Calculated properties

Interstitial C in β-Si3N4 (space group P63/m) (net spin 2 μB at charge 0 and 1 μB at charge -1) was studied in r²SCAN (remark: such energies were too low in their lab check), where its vertical transition energy for radiative electron capture, initial charge state 0 equals 1.85 eV, its E_abs for electron photoemission to the conduction band from q = -1 (vertical) equals 4.55 eV, its photon energy of vertical emission on hole capture at charge -1, if radiative equals 0.44 eV and its vertical excitation energy from the VBM to the defect level, initial charge state 0 equals 3.14 eV. Within r²SCAN, an Al_Si-V_Si pair in elemental silicon (net spin moment: 2 μB for charge -1, 1 μB for charge -2) (remark: the spin is unsure; it has rearranged away from the named sites; such energies were too low in their lab check) is found to have a vertical transition energy for radiative electron capture, initial charge state -1 of 0.06 eV, an E_abs for electron photoemission to the conduction band from q = -2 (vertical) of 0.12 eV, a photon energy of vertical emission on hole capture at charge -2, if radiative of 0.65 eV and a vertical excitation energy from the VBM to the defect level, initial charge state -1 of 0.72 eV. Within DD-r²SCAN, a N_O-H_i pair in monoclinic hafnium(IV) oxide (space group #14) (O site in a shell of 3 Hf, mean radius 2.08 Å, charge states +3 and +2 with net moments of 1 μB and 0 μB respectively, the +2 state being metastable) (remark: one charge is never the lowest (negative U); it has rearranged away from the named sites; the pair isn't bound at some charges; such values missed their lab check) is found to have a vertical transition energy for radiative electron capture, initial charge state +3 of 2.78 eV and an E_abs for electron photoemission to the conduction band from q = +2 (vertical) of 5.89 eV. Within DD-r²SCAN, Hg_Si in alpha-quartz silicon(IV) oxide (net spin moment: 1 μB for charge +1, 0 μB for charge 0) (remark: it has rearranged away from the named sites; the same atoms are lower as another defect; such values missed their lab check) is found to have a vertical transition energy for radiative electron capture, initial charge state +1 of 6.83 eV, an E_abs for electron photoemission to the conduction band from q = 0 (vertical) of 9.42 eV, a photon energy of vertical emission on hole capture at charge 0, if radiative of 1.16 eV and a vertical excitation energy from the VBM to the defect level, initial charge state +1 of 3.75 eV. Within r²SCAN, S_O in monoclinic zirconium(IV) oxide (space group #14) (O site in a shell of 3 Zr, mean radius 2.09 Å, charge states +5 and +4 with net moments of 1 μB and 0 μB respectively, the +4 state being metastable) (remark: it has rearranged away from the named sites; one charge is never the lowest (negative U); an unsure charge correction; one charge would lose its carrier to a band; such energies were too low in their lab check) is found to have a vertical transition energy for radiative electron capture, initial charge state +5 of 3.14 eV. Within DD-r²SCAN, Si on Ga's site next to a vacancy of As in zinc-blende GaAs (space group F-43m) (net spin 0 μB at charge +2 and 1 μB at charge +1, in a metastable form at charge +2) (remark: one charge is never the lowest (negative U); the pair isn't bound at some charges; such values missed their lab check) is found to have a vertical transition energy for radiative electron capture, initial charge state +2 of 0.36 eV and a vertical excitation energy from the VBM to the defect level, initial charge state +2 of 0.98 eV. Rh_i in gallium mononitride (net spin moment: 1 μB for charge +2, 2 μB for charge +1) was studied in HISS (remark: such values missed their lab check), where its vertical transition energy for radiative electron capture, initial charge state +2 equals 1.38 eV, its E_abs for electron photoemission to the conduction band from q = +1 (vertical) equals 3.23 eV, its photon energy of vertical emission on hole capture at charge +1, if radiative equals 0.83 eV and its vertical excitation energy from the VBM to the defect level, initial charge state +2 equals 2.67 eV. Within DD-r²SCAN, Mo_i in 4H-carborundum (net spin moment: 3 μB for charge +3, 2 μB for charge +2) (remark: the spin is unsure; such values missed their lab check) is found to have a vertical transition energy for radiative electron capture, initial charge state +3 of 2.64 eV, an E_abs for electron photoemission to the conduction band from q = +2 (vertical) of 3.32 eV, a photon energy of vertical emission on hole capture at charge +2, if radiative of 0.18 eV and a vertical excitation energy from the VBM to the defect level, initial charge state +3 of 0.86 eV. Au_i in α-aluminum(III) oxide (space group #167) (net spin moment: 1 μB for charge 0, 0 μB for charge -1) was studied in DD-r²SCAN (remark: one charge is never the lowest (negative U); such values missed their lab check), where its vertical transition energy for radiative electron capture, initial charge state 0 equals 1.98 eV, its E_abs for electron photoemission to the conduction band from q = -1 (vertical) equals 5.44 eV, its photon energy of vertical emission on hole capture at charge -1, if radiative equals 4.71 eV and its vertical excitation energy from the VBM to the defect level, initial charge state 0 equals 8.17 eV. Within HSE, a vacancy of N in Si2N2O (space group Cmc21) (net spin 0 μB at charge +1 and 1 μB at charge 0) (remark: the same atoms are lower as another defect; such energies were too low in their lab check) is found to have a vertical transition energy for radiative electron capture, initial charge state +1 of 2.13 eV, an E_abs for electron photoemission to the conduction band from q = 0 (vertical) of 4.94 eV, a photon energy of vertical emission on hole capture at charge 0, if radiative of 1.66 eV and a vertical excitation energy from the VBM to the defect level, initial charge state +1 of 4.47 eV. V_Al in aluminium nitride (net spin moment: 2 μB for charge +1, 3 μB for charge 0) was studied in r²SCAN (remark: may be a broken-symmetry spin state; such energies were too low in their lab check), where its vertical transition energy for radiative electron capture, initial charge state +1 equals 4.17 eV and its vertical excitation energy from the VBM to the defect level, initial charge state +1 equals 0.74 eV. Within HISS, Al_La in hexagonal lanthanum sesquioxide (net spin moment: 1 μB for charge +1, 0 μB for charge 0) (remark: such values missed their lab check) is found to have a vertical transition energy for radiative electron capture, initial charge state +1 of 3.36 eV and an E_abs for electron photoemission to the conduction band from q = 0 (vertical) of 5.79 eV. As on O's site in β-Ga2O3 (space group C2/m) (on the O site with 3 Ga neighbours at a mean 1.91 Å, net spin 0 μB at charge +3 and 1 μB at charge +2, in a metastable form at charge +3) was studied in HISS (remark: it has rearranged away from the named sites; one charge is never the lowest (negative U); such values missed their lab check), where its vertical transition energy for radiative electron capture, initial charge state +3 equals 0.15 eV and its E_abs for electron photoemission to the conduction band from q = +2 (vertical) equals 4.43 eV. Within HISS, Pt_Hf in ordered Hf0.5Zr0.5O2 (space group #7) (total spin moment of 1 μB in the -1 charge state and 0 μB in the -2 charge state, with a metastable structure in the -1 charge state) (remark: such values missed their lab check) is found to have a vertical transition energy for radiative electron capture, initial charge state -1 of 2.48 eV and an E_abs for electron photoemission to the conduction band from q = -2 (vertical) of 5.02 eV. A Sb_Si-V_Ge pair in zinc-blende Si0.5Ge0.5 (space group #216) (ordered alloy, total magnetic moment 1 μB for q = 0 and 0 μB for q = -1) was studied in DD-r²SCAN (remark: the same atoms are lower as another defect; may be a broken-symmetry spin state; it has rearranged away from the named sites; a lower electronic state was found; such values missed their lab check), where its vertical transition energy for radiative electron capture, initial charge state 0 equals 0.21 eV, its E_abs for electron photoemission to the conduction band from q = -1 (vertical) equals 0.77 eV, its photon energy of vertical emission on hole capture at charge -1, if radiative equals 0.33 eV and its vertical excitation energy from the VBM to the defect level, initial charge state 0 equals 0.89 eV. A Li_Zn-V_In pair in indium gallium zinc oxide (space group #10) (cation-ordered model, 6-fold O-coordinated In site, mean neighbour distance 2.19 Å, spin moment 1 μB at charge -1 and 2 μB at charge -2, higher-energy local minimum at charge -1) was studied in r²SCAN (remark: may be a broken-symmetry spin state; one charge is never the lowest (negative U); such energies were too low in their lab check), where its vertical transition energy for radiative electron capture, initial charge state -1 equals 1.14 eV and its vertical excitation energy from the VBM to the defect level, initial charge state -1 equals 0.65 eV.